First-principles data

Task: estimate the r²SCAN+U result for rhombohedral Ni(SO₄)₂ in R3.
Answer: electron effective mass m* 4.60 m_0

Task: estimate the r2SCAN result for monoclinic KNpVO₆ in C2.
Answer: electron effective mass m* 6.00 m_0

Task: estimate the r²SCAN+rVV10 result for Ba5PbS6 in C2/m.
Answer: electron effective mass m* 0.47 m_0

Q: What does r²SCAN+rVV10 give for monoclinic C₃H₁₁Br₃InNSi in P2₁/c?
A: The electron effective mass m* is 0.80 m_0.

Q: What does r2SCAN give for orthorhombic Cs₃IO₅ in Cmcm?
A: The electron effective mass m* is 0.66 m_0.

Task: estimate the r²SCAN+rVV10 result for monoclinic Ba₄GeI₄ in C2/m.
Answer: electron effective mass m* 0.48 m_0

Q: What does r²SCAN+rVV10 give for rhombohedral PbBi₆PtI₁₂ in R3̄?
A: The electron effective mass m* is 0.87 m_0.

Q: What does r²SCAN+rVV10 give for orthorhombic Cs₂Pd₃Te₄ in Fmmm?
A: The electron effective mass m* is 0.70 m_0.

Task: estimate the r²SCAN+U result for monoclinic NbVO₄ in P2₁/c.
Answer: electron effective mass m* 3.80 m_0

Q: What does r2SCAN give for CuP2 in P21/c?
A: The electron effective mass m* is 0.72 m_0.

Q: What does r2SCAN give for orthorhombic silver tungstate in Pnnm?
A: The electron effective mass m* is 0.88 m_0.

Task: estimate the r2SCAN result for RbNaNpO4 in I4mm.
Answer: electron effective mass m* 2.30 m_0